| crystal | symmetry | case | method | remark | result |
|---|---|---|---|---|---|
| zincblende SiGe | F-43m, cubic | Mn substituting for Si (MnSi), an ordered alloy, charge 0, spin 3/2, about C3v symmetry, nucleus: Ge with 4 Si at 2.40 to 2.41 Å, 6.05 Å from the atom with the most spin, mean of 6 alike | HSE06 | may be spin-contaminated; sensitive to the k-mesh | net spin on the atom (in its Voronoi cell) -0.025 electrons; net s spin on the atom (in its PAW sphere) -0.001 electrons; net p spin on the atom (in its PAW sphere) -0.015 electrons; net d spin on the atom (in its PAW sphere) -0.001 electrons |
| zinc-blende InP | F-43m | Na on In's site, charge -1, spin 1/2, about C3v symmetry, nucleus: In with 4 P at 2.55 to 2.56 Å, 6.18 Å from the atom with the most spin, mean of 3 alike | PBEsol on HSE06 geometries | - | net spin on the atom (in its Voronoi cell) 0.006 electrons |
| 4H-silicon carbide | - | O–P defect pair (O_i–P_C), 4H polytype, charge 0, spin 1/2, on the quasi-cubic site of C, about C1 symmetry, nucleus: Si with 4 C at 1.88 to 1.90 Å, 2.69 Å from the atom with the most spin | r2SCAN on HSE06 geometries | this charge is never the stable one; probably depends on the cell's size; sensitive to the k-mesh | net spin on the atom (in its Voronoi cell) 0.051 electrons |
| wurtzite GaN | P63mc | Li on Ga's site next to Si on Ga's site, charge 0, spin 1/2, about Cs symmetry, nucleus: Si with 4 N at 1.73 to 1.79 Å, part of the defect, 5.13 Å from the atom with the most spin | r2SCAN on HSE06 geometries | - | net spin on the atom (in its Voronoi cell) 0.000 electrons |
| 2H-aluminum nitride | - | Hf–B defect pair (HfAl–BAl), charge 0, spin 1/2, about C1 symmetry, nucleus: Hf with 5 N at 2.06 to 2.82 Å, part of the defect and with the most spin | r2SCAN on HSE06 geometries | - | net spin on the atom (in its Voronoi cell) 0.387 electrons |
| m-hafnium oxide | - | Si–La defect pair (SiHf–LaHf), charge 0, spin 1/2, about C1 symmetry, nucleus: Hf with 7 O at 2.01 to 2.33 Å, 2.11 Å from the atom with the most spin | r2SCAN on HSE06 geometries | a lower, rearranged state exists | net spin on the atom (in its Voronoi cell) -0.003 electrons |
| monoclinic zirconia | P21/c, monoclinic | vacancy–Nb defect pair (VO–NbZr), charge +2, spin 1/2, on the O site with 3 Zr at a mean 2.09 Å, about C1 symmetry, nucleus: Nb with 6 O at 1.93 to 2.24 Å, part of the defect and with the most spin | r2SCAN on HSE06 geometries | - | net spin on the atom (in its Voronoi cell) 0.643 electrons |
| beta-silicon nitride | - | Ir interstitial defect (Ir_i), charge +2, spin 1/2, about Ci symmetry, nucleus: Si with 4 N at 1.71 to 1.78 Å, 2.8 Å from the atom with the most spin, mean of 2 alike | HSE06 | - | net spin on the atom (in its Voronoi cell) -0.001 electrons |
| rutile tin dioxide | - | vacancy–Ga defect pair (VO–GaSn), charge +2, spin 1/2, about Cs symmetry, nucleus: Sn with 6 O at 2.02 to 2.21 Å, 2.21 Å from the atom with the most spin | DD-PBE0 on HSE06 geometries | - | net spin on the atom (in its Voronoi cell) -0.005 electrons |
| rutile titanium dioxide | P42/mnm, tetragonal | Co substituting for Ti (CoTi), charge -2, spin 3/2, about D2h symmetry, nucleus: Co with 6 O at 2.05 to 2.08 Å, part of the defect and with the most spin | r2SCAN on HSE06 geometries | - | net spin on the atom (in its Voronoi cell) 2.639 electrons |
| zircon (ZrSiO4) | - | La–La defect pair (LaZr–LaZr), charge +2, spin 2, about C2 symmetry, nucleus: Si with 4 O at 1.60 to 1.65 Å, 1.65 Å from the atom with the most spin, mean of 2 alike | DD-PBE0 on HSE06 geometries | the defect's images may have set the spin's place | net spin on the atom (in its Voronoi cell) -0.010 electrons |
| diamond-cubic germanium | Fd-3m, cubic | vacancy–S defect pair (VGe–SGe), at the measured lattice, charge -1, spin 1/2, about Cs symmetry, nucleus: Ge with 4 Ge at 2.45 to 2.51 Å, 4.44 Å from the atom with the most spin, mean of 2 alike | DD-PBE0 on HSE06 geometries | probably depends on the cell's size; sensitive to the k-mesh | net spin on the atom (in its Voronoi cell) 0.014 electrons |